Calculated properties

## rhombohedral Ni1 Pd1 Pt2 Sc4 (#166)
DFT (PBEsol) results
volume: 16.8 Å³ per atom

## Au8Zn2Al (C2/m), -2% biaxial strain in the (100) plane
DFT (PBEsol) results
volume: 16.2 Å³ per atom